First-principles data

crystal & system & functional & remark & ¹⁷O quadrupolar coupling constant C$_Q$ [MHz] & Voronoi spin population of the atom [electrons] \\
\hline
monoclinic HfO$_2$ & W interstitial ($\mathrm{W_{i}}$), charge -3, spin 1/2, about C1 symmetry, nucleus: O with 4 Hf at 2.11 to 2.26 Å, 3.64 Å from the atom with the most spin & r2SCAN on HSE06 geometries & this charge is never the stable one & -0.99 & 0.043 \\